GaRh₄Ir₂Mo in P4/mmm was studied in r²SCAN, where its ΘD (elastic) equals 438.7 K.

ordered Ba₀.₅Sr₀.₅Mg₆Zn₄ in P6̄m2 was studied in PET-OMAD-S (machine-learned potential), where its ΘD (elastic) equals 314.3 K.

Sn2HgO2Cl2 in C2/m was studied in r²SCAN, where its ΘD (elastic) equals 148.5 K.

Within r²SCAN, La2Fe2CSi2 in C2/m is found to have a ΘD (elastic) of 388.5 K.

Within HSE, NbMnZn₂O₆ in P1 is found to have a ΘD (elastic) of 549.6 K.

Au₄Ca₃Ge₂ in C2/m was studied in GGA-PBEsol, where its ΘD (elastic) equals 215.8 K.

Within PET-OMat-S+D3(BJ) (machine-learned potential), ordered Ba₀.₅Sr₀.₅LaCuS₃ in Amm2 is found to have a ΘD (elastic) of 241.3 K.

InZnZr₂ in I4/mmm was studied in GGA-PBEsol, where its ΘD (elastic) equals 296.8 K.

W₂Ta₃C₅ in Immm was studied in GGA-PBEsol, where its ΘD (elastic) equals 556.5 K.

Within GGA-PBEsol, LiPoO₂Br in P2₁/m is found to have a ΘD (elastic) of 224.6 K.

Within GGA-PBEsol, BiY₃Te₂ in C2/m is found to have a ΘD (elastic) of 225.4 K.

PbCsI₂Br in Cmc2₁ was studied in r²SCAN, where its ΘD (elastic) equals 109.2 K.

Within GGA-PBEsol, Ti6CoCu5 in Cmm2 is found to have a ΘD (elastic) of 437.5 K.

Within GGA-PBEsol, MgZrZn2 in P4/mmm is found to have a ΘD (elastic) of 337.5 K.

Within GGA-PBEsol, CuHf₂Ge in P2₁/m is found to have a ΘD (elastic) of 310.0 K.

Within SevenNet-0 (machine-learned potential), Sn₃CeS₈ in Pm3̄m is found to have a ΘD (elastic) of 166.0 K.

Within MACE-MPA-0 (machine-learned potential), Nb3Ta2N5 in Cm is found to have a ΘD (elastic) of 600.9 K.

BiAgPdNi₅ in Amm2 was studied in PET-OMat-S (machine-learned potential), where its ΘD (elastic) equals 287.8 K.

NiRuMo in P2₁/m was studied in GGA-PBEsol, where its ΘD (elastic) equals 463.3 K.

Within GGA-PBEsol, BiGaPt₂Hf₂ in I4̄2d is found to have a ΘD (elastic) of 250.9 K.

Bi₈Pt₄PdNi₃ in P3̄m1 was studied in PET-OMat-S (machine-learned potential), where its ΘD (elastic) equals 176.4 K.

Within r²SCAN, NbB₄ in C2/m is found to have a ΘD (elastic) of 991.3 K.

AuPd₂Ta in Fmmm was studied in HSE, where its ΘD (elastic) equals 294.1 K.

Pd3Se4 in C2/m was studied in GGA-PBEsol, where its ΘD (elastic) equals 228.1 K.

Within r²SCAN, Ba₂H₂Br₃Cl in Pm is found to have a ΘD (elastic) of 161.8 K.

Cu₂MgSiS₂TeSe in Cm was studied in optPBE-vdW, where its ΘD (elastic) equals 281.8 K.

Within MACE-MPA-0 (machine-learned potential), TiCu₄SiSe₂Te₄ in Cm is found to have a ΘD (elastic) of 168.2 K.

Within r2SCAN+D3(BJ), ordered K₀.₅Na₀.₅H in P4/mmm is found to have a ΘD (elastic) of 403.3 K.

In₂AuPt₁₁Sc₂ in I4/mmm was studied in PET-OMAD-S (machine-learned potential), where its ΘD (elastic) equals 278.1 K.

ordered KFeAl₀.₅Ga₀.₅H₆ in C2 was studied in SevenNet-l3i5+D3(BJ) (machine-learned potential) (remark: doubtful: it relaxed to a cell whose proportions differ from the given one's by over 8%), where its ΘD (elastic) equals 385.2 K.

InTlSrBaI₆ in R3 was studied in SevenNet-l3i5 (machine-learned potential), where its ΘD (elastic) equals 65.10 K.

Within PET-OMat-S (machine-learned potential), NiZnAu₁₂Nb₂ in I4/mmm is found to have a ΘD (elastic) of 143.5 K.